Simulation summary

Calculations on the etch step (*Ge)2GeI2 → the surface without it + GeI2(g) (GeI2 leaving; once the site has reacted with 1 HI) on Ge(100)-(2×1), with one H on each dimer atom (1.28 nm² cell) with transition-state theory on HSE06-D3(BJ)//r2SCAN+rVV10 (remark: r2SCAN+rVV10 missed its lab check on barriers; the products lie above the transition state; the saddle may be that of another motion) yield a log₁₀[k(25 °C)/s⁻¹] for the barrier-crossing step of -17.6, a log₁₀[k(250 °C)/s⁻¹] for the barrier-crossing step of -4.0 and a log₁₀[k(600 °C)/s⁻¹] for the barrier-crossing step of 3.3.
With transition-state theory on HSE06-D3(BJ)//r2SCAN+rVV10, we obtain for the reaction SiH4(g) → SiH3* + H* (dissociative adsorption) at the two atoms of one dimer (bare Ge and bare Ge) on clean Si(001)-2×1, with its top two layers of Ge (2.36 nm² cell) (remark: r2SCAN+rVV10 missed its lab check on barriers) a log10[k(400 °C)/s⁻¹], starting from the adsorbed state of 6.1 and a log10[k(600 °C)/s⁻¹], starting from the adsorbed state of 7.5.
Calculations on the reaction Me* + H* → CH4 (ligand's removal by adsorbed hydrogen; following CH4 → Me* + H*) on adsorbate-free Cu(111) (0.88 nm² cell) with transition-state theory on RPBE//r2SCAN+rVV10 (remark: not checked against measurements) yield a base-10 logarithm of the barrier-crossing rate constant in s⁻¹ at 100 °C of 4.5, a base-10 logarithm of the barrier-crossing rate constant in s⁻¹ at 200 °C of 6.4, a base-10 logarithm of the barrier-crossing rate constant in s⁻¹ at 300 °C of 7.7 and a base-10 logarithm of the barrier-crossing rate constant in s⁻¹ at 400 °C of 8.6.
Calculations on the reaction O-Ni(acac)* + H2O → O-Ni(OH)* + Hacac (co-reactant's ligand exchange; following O-H* + Ni(acac)2 → O-Ni(acac)* + Hacac; the grafted Ni is bonded to one O and one OH of the surface) on α-cristobalite SiO2(101) with 4.9 single silanols per nm² (1.63 nm² cell) with transition-state theory on r2SCAN+rVV10 (remark: this method missed its lab check on barriers; the products lie above the transition state; the saddle may be that of another motion) yield a log10[k(400 °C)/s⁻¹], starting from the adsorbed state of -0.2.
Calculations on the reaction Ga(CH3)2* → GaCH3* + CH3* (decomposition of an adsorbed fragment; the group's CH3 moves to a surface In atom that is bonded to its site, and its Ga atom bonds to a surface As atom that is two bonds from its site) at two bonded surface atoms (In-CH3 and As-Ga(CH3)2) on otherwise clean InAs(110) (1.57 nm² cell) with transition-state theory on ωB97M-V//r2SCAN+rVV10 (remark: r2SCAN+rVV10 missed its lab check on barriers) yield a base-10 logarithm of the barrier-crossing rate constant in s⁻¹ at 400 °C of 4.1, a base-10 logarithm of the barrier-crossing rate constant in s⁻¹ at 550 °C of 5.7 and a base-10 logarithm of the barrier-crossing rate constant in s⁻¹ at 700 °C of 6.8.
Calculations on the reaction ZnEt* → Zn* + Et* (further dissociation; following ZnEt2 → ZnEt* + Et*; the grafted Zn is bonded to three Ta of the surface) on bare Ta(110) (1.23 nm² cell) with transition-state theory on rev-vdW-DF2//r2SCAN+rVV10 (remark: not checked against measurements) yield a base-10 logarithm of the barrier-crossing rate constant in s⁻¹ at 100 °C of 7.0, a base-10 logarithm of the barrier-crossing rate constant in s⁻¹ at 200 °C of 8.1, a base-10 logarithm of the barrier-crossing rate constant in s⁻¹ at 300 °C of 8.8 and a base-10 logarithm of the barrier-crossing rate constant in s⁻¹ at 400 °C of 9.3.
Calculations on the reaction N-Zr(C5H5)(NH2)(NMe2)* + NH3 → N-Zr(C5H5)(NH2)2* + HNMe2 (co-reactant's ligand exchange; following N-H* + ZrCp(NMe2)3 → N-Zr(C5H5)(NMe2)2* + HNMe2 and then N-Zr(C5H5)(NMe2)2* + NH3 → N-Zr(C5H5)(NH2)(NMe2)* + HNMe2; the grafted Zr is bonded to one NH of the surface) on NH2/NH-terminated β-Si3N4(0001) (6.0 and 6.0 nm⁻², respectively) (1.50 nm² cell) with transition-state theory on r2SCAN+rVV10 (remark: this method missed its lab check on barriers) yield a base-10 log of the elementary-step rate constant, in s⁻¹, from the adsorbed initial state at 300 °C of 5.4 and a base-10 log of the elementary-step rate constant, in s⁻¹, from the adsorbed initial state at 400 °C of 6.5.
With transition-state theory on rev-vdW-DF2//r2SCAN+rVV10, we obtain for the reaction O-H* + AlMe3 → O-AlMe2* + CH4 (first ligand exchange) on hydroxylated β-Ga2O3 substrate, (010) face, OH site density 5.8 nm^-2 (terminal) and 5.8 nm^-2 (bridging) (1.37 nm² cell) (remark: r2SCAN+rVV10 missed its lab check on barriers) a log10[k(100 °C)/s⁻¹], starting from the adsorbed state of 7.9, a log10[k(200 °C)/s⁻¹], starting from the adsorbed state of 9.0, a log10[k(300 °C)/s⁻¹], starting from the adsorbed state of 9.8 and a log10[k(400 °C)/s⁻¹], starting from the adsorbed state of 10.3.